Computed values

| formula | space group | case | theory | remark | surface energy per unit area [J/m²] |
|---|---|---|---|---|---|
| TiAl (titanium monoaluminide) | No. 164 | (10-10) facet, 10.2 Å film | EAM (force field) | - | 1.09 |
| InSc2N3 | Immm | (010) surface, 9.1 Å film | PBEsol | - | 1.11 |
| GaPO4 (gallium(III) phosphate) | No. 82 | (100) facet, 9.9 Å film | r²SCAN | doubtful: it includes the strain energy of another functional's geometry | 1.03 |
| NiAsSe | P213 | (001) surface, 11.8 Å film | r²SCAN | doubtful: it includes the strain energy of another functional's geometry | 0.54 |
| Co2PtCu | Pmmm | (110) surface, 6.3 Å film | PET-OMat-S (machine-learned potential) | - | 1.71 |
| SrCu2O3 | No. 59 | (100) facet, 8.0 Å film | r²SCAN | - | 0.96 |
| In2CS | No. 156 | (11-20) facet, 3.8 Å film | PET-MAD-S 1.6+D3(BJ) (machine-learned potential) | - | 0.80 |
| MnAl (manganese aluminum) | No. 123 | (110) facet, 11.6 Å film | PET-OMat-S (machine-learned potential) | - | 1.82 |
| RuNiSi2 | No. 123 | (110) facet, 8.2 Å film | r²SCAN | doubtful: it includes the strain energy of another functional's geometry | 1.10 |
| YInScAlN4 | Cm | (010) surface, 3.5 Å film | SevenNet-0 (machine-learned potential) | - | 0.95 |
| RuCoAl4 | No. 166 | (11-20) facet, 8.1 Å film | PBE | - | 1.47 |
| Ni2AuInBi | P3m1 | (11-20) surface, 6.5 Å film | LDA | doubtful: it includes the strain energy of another functional's geometry | 1.33 |
| zinc-blende BP | F-43m | (110) surface, 9.6 Å film | PBEsol | - | 2.20 |
| Ru3Cu | No. 187 | (11-20) facet, 6.8 Å film | PET-OMAD-S (machine-learned potential) | - | 3.07 |
| In5N4As | No. 44 | (100) facet, 3.7 Å film | PBE | - | 0.64 |
| ZrGeO4 (zirconium orthogermanate) | No. 12 | (100) facet, 16.9 Å film | PET-OMat-S+D3(BJ) (machine-learned potential) | - | 0.75 |
| beta-nickel monoaluminide | - | (110) facet, 10.2 Å film | PBE | - | 1.58 |
| CoCu2Ti | No. 99 | (110) facet, 4.3 Å film | PBEsol | - | 1.80 |
| CoPtAgAl | No. 216 | (110) facet, 8.6 Å film | PBEsol | - | 1.50 |
| Co2Cu | No. 164 | (11-20) facet, 6.2 Å film | MACE-MPA-0 (machine-learned potential) | - | 2.16 |
| Sr2N (distrontium nitride) | No. 166 | (11-20) facet, 7.6 Å film | PBEsol | - | 0.58 |
| TaNbO5 | No. 11 | (010) facet, 9.6 Å film | PBE | doubtful: it includes the strain energy of another functional's geometry | 0.68 |
| CoCuGe2 | Pmn21 | (100) surface, 5.2 Å film | vdW-DF2 | doubtful: it includes the strain energy of another functional's geometry | 0.98 |
| zinc-blende cadmium monosulfide | - | (110) facet, 10.3 Å film | PBE+D3 | - | 0.62 |